[a tunnelling model on r2SCAN (VASP, relaxed)] substitutional Sb_Si on the film side of the a-Ti0.50(Si,Ge)0.50/Si0.5Ge0.5 interface (wide sample 3, site 11, coordination: 7 Ti + 3 Si): log10 of the contact resistivity in Ω cm² = -9.01
[a tunnelling model on r2SCAN (VASP, relaxed)] Se-doped a-Ti0.33(Si,Ge)0.67/Si0.5Ge0.5 contact sample 4 (dopant on Si site 1, plane 5, coordination: 1 Ge + 3 Si): log10 of the contact resistivity in Ω cm² = -9.45
[a tunnelling model on HSE06 + SOC] substitutional As on Si site 4 of plane 3, with 4 Si nearest neighbors, in sample 26 of an amorphous Ti0.50Si0.50 contact to Si: log10 of the contact resistivity in Ω cm² = -9.42
[a tunnelling model on r2SCAN (VASP, relaxed)] Si-site C at the junction of amorphous Ti0.50Si0.50 with Si (wide sample no. 10, plane 1, site no. 1, local environment: 1 Ti, 4 Si): log10 of the contact resistivity in Ω cm² = -9.11
[a tunnelling model on r2SCAN (VASP, relaxed, spin orbit: False)] In_Si in the film at the a-Ti0.50Si0.50/Si interface (sample 13, site 1, neighbors: 3 Ti, 3 Si): log10 of the contact resistivity in Ω cm² = -8.82
[a tunnelling model on HSE06 + SOC] Ga-doped a-Ti0.50(Si,Ge)0.50/Si0.5Ge0.5 contact sample 1 (dopant on Si site 1, plane 4, coordination: 2 Ge + 2 Si): log10 of the contact resistivity in Ω cm² = -9.31
[a tunnelling model on r2SCAN (VASP, relaxed, force limit: 0.01)] S-doped a-Ti0.50(Si,Ge)0.50/Si0.5Ge0.5 contact sample 11 (dopant on Si site 1, plane 1, coordination: 2 Ge + 2 Si): log10 of the contact resistivity in Ω cm² = -8.94
[a tunnelling model on r2SCAN (VASP, relaxed)] B for Si in plane 2 (site 1, with 4 Si as neighbours) at a contact of amorphous Ti0.50(Si,Ge)0.50 on Si0.5Ge0.5, sample 3: log10 of the contact resistivity in Ω cm² = -9.15